Q: What does DFT-r2SCAN give for an O vacancy plus N close to the interface between orthorhombic-phase Hf<sub>0.5</sub>Zr<sub>0.5</sub>O<sub>2</sub>(100) and amorphous SiO<sub>2</sub> (in o-Hf<sub>0.5</sub>Zr<sub>0.5</sub>O<sub>2</sub>, 0.7 Å away from interface 1) (remark: one site in one model; the defect moves or rebonds away from this site; includes a wider rearrangement of the stack; its depth differs with its charge; the same calculation in HSE06 missed its lab check)?
A: The (+5/+4) charge transition level above the VBM of orthorhombic Hf<sub>0.5</sub>Zr<sub>0.5</sub>O<sub>2</sub> is 0.94 eV.